First-principles data

r²SCAN+rVV10 run on shorted capacitor of tetragonal (P42/nmc) HfO2 (100) between O-ended IrO2(100) electrodes, 8 cation planes thick, clamped to the polar phase's lattice, pseudocubic indices, fourfold axis in the plane along the polar phase's long axis, rutile IrO2 strained to fit the film, abrupt single-domain model, at the wider of its two interfaces (remark: not checked against measurements; the electrode is strained by up to 5.1%; the film didn't stay uniform, so its phase and any polarization are only the starting ones; an electrode reconstructed; the film reconstructed here) finished: O(film)–Ir(electrode) contacts per unit interface area = 7.6 per nm², minimum distance between O in the film and Ir in the electrode = 1.95 angstrom, avg. contact length, film O to electrode Ir = 1.99 angstrom, Hf(film)–O(electrode) contacts per unit interface area = 10.2 per nm², minimum distance between Hf in the film and O in the electrode = 2.04 angstrom, avg. contact length, film Hf to electrode O = 2.26 angstrom